Computed values

regular O atom (as a self-trapping site) near the interface of amorphous HfO2 on amorphous In3GaZn2O8, layer: amorphous HfO2, distance from interface 2: 6.2 Å, bonded atoms: 2 Hf
functional: HISS
remark: one site in one model; the same calculation in HSE06 missed its lab check
(+2/0) charge transition level above the VBM of amorphous In3GaZn2O8: 1.49 eV

O vacancy in the vicinity of the a-In3GaZn2O8/a-Al2O3 interface, z = 0.4 Å into amorphous Al2O3, with z = 0 at interface 2
functional: TASK
remark: one site in one model; a nearby site is lower; a lower state of another sort isn't counted; includes a wider rearrangement of the stack; a lower structure may be missing; the same calculation in HSE06 missed its lab check
(+2/0) charge transition level above the VBM of amorphous In3GaZn2O8: 1.99 eV